Computed values

## NbO8Zr3 (R-3m)
DFT-LDA results
remark: doubtful
DOS within ~0.4 eV of E_F: 0.320 states/eV per atom

## Co2PtNiGe8 (C2/m), +1.6% biaxial strain in the (001) plane
DFT-LDA results
DOS within ~0.4 eV of E_F: 0.363 states/eV per atom

## Sn5Ge3C4 (P3m1)
DFT (PBEsol) results
DOS within ~0.4 eV of E_F: 0.205 states/eV per atom

## spinel AlO4V2 (Fd-3m), Imma input geometry
r2SCAN meta-GGA results
remark: not the ground state
DOS within ~0.4 eV of E_F: 0.435 states/eV per atom
spin polarization around the Fermi energy: 99.50 %